{"compound": "beta-Ga2O3 (010) (clean surface)", "system": "surface Ga atom (bonded to H and 3 O; 0.1 Å above the adsorbate-free surface's top heavy atom) beside reacted Si2H6 (split into H5Si2 (on O) and H (on Ga)), coverage 0.73 per nm²", "method": "PBEsol ΔSCF on r²SCAN+rVV10 geometries", "remark": "its lab check passed, but had no case like this; the surface is metastable, as it has a lower form; other products may be lower", "Ga 2p3/2 CLS relative to the substrate component [eV]": 0.17}